* OH-terminated α-cristobalite SiO$_{2}$(101) with 4.9 OH nm⁻² as single silanols, reaction O-H* + BMe3 → O-BMe2* + CH4 (first ligand exchange), computational cell spanning 1.63 nm^2: HSE06-D3(BJ)//r2SCAN+rVV10 (remark: r2SCAN+rVV10 missed its lab check on barriers) activation energy from the adsorbed state 0.95 eV, ΔE‡ relative to separated reactants 0.55 eV, activation barrier for the reverse reaction, starting from the adsorbed products 2.23 eV, overall kinetic barrier (largest E$_{later}$ − E$_{earlier}$ over all pairs of states, counting desorption) 0.95 eV
* the aqueous oxidation of the Si-Ge bond of SiH(SiH3)2-GeH3 (a cluster model of SiGe) by HO2⁻, 3 further explicit waters, etchant at 1 mol/L, multistep oxidation: ωB97M-V/C-PCM//B3LYP-D4 (remark: this method missed its lab check) ΔG of the reactant complex vs. separated reactants (25 °C) 25.2 kJ mol⁻¹, activation free energy from the separated reactants to the first transition state (Si–O bond formation) at 25 °C 27.2 kJ mol⁻¹, ΔG of the adduct intermediate with respect to the separate reactants at 25 °C 1.7 kJ mol⁻¹, Gibbs free energy of TS2 (Ge–O bond formation, Si–Ge and O–O bond cleavage, H transfer) relative to the separated reactants at 25 °C 41.2 kJ mol⁻¹, ΔG$_{PC}$ relative to isolated reactants (T = 25 °C) -402.1 kJ mol⁻¹